First-principles data

compound & system & theory & remark & lower bound of log10 of the TiN(100)-to-SiO2 uptake-rate ratio at 150 °C & lower bound of log10 of the TiN(100)-to-SiO2 uptake-rate ratio at 250 °C & lower bound of log10 of the TiN(100)-to-SiO2 uptake-rate ratio at 350 °C & upper estimate of the log10 relative uptake rate, TiN (100) versus SiO2, at 150 °C & upper estimate of the log10 relative uptake rate, TiN (100) versus SiO2, at 250 °C & upper estimate of the log10 relative uptake rate, TiN (100) versus SiO2, at 350 °C \\
\hline
clean TiN(100) vs. a-SiO2 with 4.1 OH/nm² & initial uptake of (2,4-dimethylpentadienyl)(ethylcyclopentadienyl)ruthenium after the inhibitor trimethoxy(propyl)silane (100 Pa; a layer with a one-molecule gap in each cell wherever it stays), precursor at 10 Pa & transition-state theory on rev-vdW-DF2//r²SCAN+rVV10 (no better than guessing on published processes) & this method missed its lab check on sticking probabilities; first steps on ideal surfaces, not a film's selectivity; one patch of a glass that a learned potential made; the limits are for a further step that takes 1 s or no time; the slab has a lower form; this approach missed its lab check on selectivity; uptake on SiO2 is rough; uptake on TiN(100) may be too high & -10.3 & -2.9 & -4.1 & 2.4 & 1.2 & 0.0 \\